hydroxylated anatase TiO<sub>2</sub>(001) surface (4.7 terminal OH/nm²), N atom (in C6H18N3Zr; bonded to 2 C and Zr, and to Ti of the surface; one of 2 alike) of the adsorbed product of the step O-H* + Zr(NMe2)4 → O-Zr(NMe2)3* + HNMe2, areal coverage of 0.78 per square nanometer | PBEsol ΔSCF on r2SCAN+rVV10 geometries (remark: not checked against measurements; the real surface's full reconstruction is left out; the product may have lower forms) | change in N 1s binding energy from that of N bonded to 2 C and Zr in tetrakis(dimethylamino)zirconium vapour: 0.54 eV
(101) surface of α-cristobalite SiO<sub>2</sub> with 4.9 Q³ silanols/nm², band of the skeletal bend at N bonded to two C and Hf (mixed with the skeletal bend at Hf bonded to three N and two O; the 2nd highest in wavenumber of 3 such; 2 modes per cell) at the reacting site after the step O-H* + Hf(NEt2)4 → O-Hf(NEt2)3* + HNEt2, 1.6 nm² per periodic cell | r2SCAN+rVV10 (remark: not checked against measurements; the product may have lower forms; less sure, as it couples to atoms that were held) | per-cell infrared absorption intensity for light polarized normal to the surface: 18 km/mol
amorphous GaZnO_x (Ga/Zn = 1/5), Zn atom (bonded to 4 O; 3.24 Å from the defect) at an O vacancy holding one H (charge +1; as H on metal; the missing O was bonded to 1 Ga and 2 Zn; nearest metals Zn at 1.7 Å, Zn at 1.9 Å, Ga at 2.4 Å, Zn at 2.8 Å and Zn at 2.8 Å) | HSE06 on r2SCAN geometries (remark: such values missed their lab check; a learned potential made the glass) | ⁶⁷Zn NMR quadrupolar coupling parameter C_Q: -15.3 MHz
amorphous multicomponent oxide with In, Ga and Zn cations in a mole ratio of 2:1:3, Zn atom (bonded to 4 O; 3.27 Å from the defect) at an O vacancy holding one H (charge -1; as H on metal; the missing O was bonded to 2 In and 2 Zn; nearest metals Zn at 1.8 Å, Zn at 1.9 Å, In at 2.4 Å, In at 3.1 Å and Zn at 3.5 Å) | HSE06 on r2SCAN geometries (remark: such values missed their lab check; a learned potential made the glass; the structure isn't a minimum in HSE06; it may ionize in a larger cell; metals trap two of the electrons, and in HSE06 such forms are almost never as stable as charge +1) | ⁶⁷Zn NMR quadrupolar coupling parameter C_Q: 22.1 MHz
H_i near the SiO<sub>2</sub>/Al<sub>0.25</sub>Ga<sub>0.75</sub>N interface, both polar faces of Al<sub>0.25</sub>Ga<sub>0.75</sub>N, 1.5 Å inside a-SiO<sub>2</sub>, from interface 1, the metal face (0001) of Al<sub>0.25</sub>Ga<sub>0.75</sub>N against SiO<sub>2</sub>, bonded to 1 N in the +1 charge state and to 1 Al in the -1 state | HSE06 (remark: one site in one model; its depth differs with its charge; this method missed its lab check) | Fermi level position above the Al<sub>0.25</sub>Ga<sub>0.75</sub>N VBM where the stable charge state changes between +1 and -1: 2.50 eV | trap depth below the Al<sub>0.25</sub>Ga<sub>0.75</sub>N conduction band edge, +1/-1 transition: 1.22 eV | (+1/-1) charge transition level above the VBM of amorphous SiO<sub>2</sub>: 3.50 eV | E<sub>c</sub> − E(+1/-1), amorphous SiO<sub>2</sub>: 3.97 eV
hydroxylated monoclinic HfO2(-111), with 2.3 terminal OH and 2.3 bridging OH per nm², band of the antisymmetric C-F stretch of CF bonded to C and two F (the lower in wavenumber of 2 such; one mode per cell) at the reacting site after the step OH* + CF3COOH → O2CCF3* + H2O, 1.3 nm² cell | r2SCAN+rVV10 (remark: the product may have lower forms) | average length of the stretching bonds: 1.348 angstrom | Cartesian force constant of the bonded pair projected onto the bond axis: 23.6 eV/Å²
Ti2N [P42/mnm], Bi on Ti's site, rich limits set by the pure elements or spontaneous vacancies, ignoring other compounds | r2SCAN (remark: not checked against measurements) | Bi impurity formation energy in the Ti-rich limit, referenced to bulk Bi: 5.66 eV | Bi impurity formation energy in the N-rich limit, referenced to bulk Bi: 3.45 eV
fluorinated hexagonal (wurtzite) ZnO(10-10) with a surface F density of 11.9 nm⁻², Si atom (bonded to 2 N and 2 C) of intact adsorbed SiMe2(NMe2)2, areal coverage of 0.75 per square nanometer | r2SCAN+rVV10 (remark: the surface is metastable, as it has a lower form; a bond of the surface opens) | shortest Si–N bond length: 1.77 angstrom | maximum Si–N bond length: 1.79 angstrom | shortest Si–C bond length: 1.85 angstrom | maximum Si–C bond length: 1.86 angstrom | height relative to the topmost heavy atom of the surface before adsorption: 2.6 angstrom
clean palladium (111) surface, ordered monolayer of the phosphonic acid C4H11O3P (R-PO(OH)2 → RPO3H* + ½ H2, R = butyl), Γ = 4.36 molecules nm⁻², 2/cell | optB88-vdW on rev-vdW-DF2 geometries (remark: this kind of calculation missed its lab check; r2SCAN+rVV10's magnetism here may be an artefact; such changes were mostly too negative; noisy by about 0.05 eV) | change in work function after coating (Δφ): -1.18 eV
HCOOH* dissociation to HCOO* and H* on Rh(111) with 1.9 preadsorbed methylcyclopentadienyl groups per nm², slab cell with a surface area of 1.57 nm² | r2SCAN+rVV10//rev-vdW-DF2 (remark: the same calculation in rev-vdW-DF2 missed its lab check on clean surfaces' barriers; the slab's lower magnetic state isn't used) | barrier height from the adsorbed reactant to the transition state: 0.17 eV | E<sub>a</sub>,rev (from separately adsorbed products): 1.16 eV
Ge(111), with one H on each top Ge atom, Mo atom (in ClMoO2; bonded to 2 O and Cl, and to Ge of the surface) of the adsorbed product of the step Ge-H* + MoO2Cl2 → Ge-MoO2Cl* + HCl, coverage 0.80 per nm² | HSE06 ΔSCF on r2SCAN+rVV10 geometries (remark: its lab check passed, but had no case like this; its calibration, in a metal, may not carry over; the product may have lower forms; less sure, as electrons probably drifted into a level that the hole pulls down; less sure for a transition metal in a compound) | Mo 3d5/2 core-level binding energy (CLBE, from the surface's pre-adsorption vacuum level, aligned to one measured peak): 235.95 eV
the gas-phase ligand exchange BCl(CH3)2 + Al(CH3)3 → B(CH3)3 + Al(CH3)2Cl | ωB97M-V//ωB97X-D3(BJ) | Eckart tunnelling factor κ at 100 °C for the highest TS: 1 | Eckart tunnelling factor κ at 200 °C for the highest TS: 1 | Eckart tunnelling factor κ at 300 °C for the highest TS: 1 | Eckart tunnelling factor κ at 400 °C for the highest TS: 1
amorphous InZnO_x (In/Zn = 1/3), Zn atom (neighbours O at 1.98, 1.99 and 2.08 Å; H at 1.58 Å; nearest metal Zn at 3.00 Å; 1.58 Å from the defect) at an O vacancy holding one H (charge -1; as H on metal; the missing O was bonded to 2 In and 2 Zn; nearest metals Zn at 2.1 Å, In at 2.2 Å, In at 2.3 Å, Zn at 2.8 Å and Zn at 3.0 Å) | HSE06 ΔSCF on r2SCAN geometries (remark: not checked against measurements; a learned potential made the glass; it may ionize in a larger cell; metals trap two of the electrons, and in HSE06 such forms are almost never as stable as charge +1; without the cell's charged background, about 0.2 eV higher per unit of positive charge) | Zn 2p core-level binding energy shift relative to the Zn average in the defect-free film: 0.03 eV
the reaction HCOOH* → HCOO* + H* on Ir(111) precovered with 3.9 CO per nm², 1.03 nm² cell | RPBE//rev-vdW-DF2 (remark: the reactant is unbound in this method, so this means little) | barrier height from the adsorbed reactant to the transition state: 0.52 eV
Si dangling bond (backed by two Si and one O) with added F near the interface of SiO2 on Si0.75Ge0.25(001) strained to Si, z = 0.8 Å into Si<sub>0.75</sub>Ge<sub>0.25</sub>, with z = 0 at interface 2 | r2SCAN (remark: one site in one model; the site was built around H, so may be tight; a lower structure may be missing; not checked against measurements) | F passivation (binding) energy vs. interstitial F at 8.4 Å depth in Si<sub>0.75</sub>Ge<sub>0.25</sub>, E<sub>F</sub> − E<sub>VBM</sub> = 0 in Si<sub>0.75</sub>Ge<sub>0.25</sub>, positive if bound: 2.74 eV | dissociation energy to interstitial F 8.4 Å inside the Si<sub>0.75</sub>Ge<sub>0.25</sub>, Fermi level at the middle of the Si<sub>0.75</sub>Ge<sub>0.25</sub> band gap: 3.09 eV | E<sub>bind</sub>(F) w.r.t. F_i 8.4 Å into Si<sub>0.75</sub>Ge<sub>0.25</sub>, positive if bound, E<sub>F</sub> at CBM(Si<sub>0.75</sub>Ge<sub>0.25</sub>): 2.91 eV
IrAl [Pm-3m], substitutional W on the Al site (WAl) | r2SCAN | net Bader charge of tungsten: 1.12 e | local magnetic moment on W: 0.66 μ_B | relaxation volume ΔV<sub>rel</sub>: 7.3 Å^3 | minimum W-Ir distance: 2.62 angstrom | minimum W-Al distance: 3.00 angstrom